Computed values

Q: What does PET-OMAD-S (machine-learned potential) give for Zn4S3O (space group P-43m)?
A: The ΔH_mix relative to ZnS (F-43m) and ZnO (F-43m) is 63.75 meV/atom.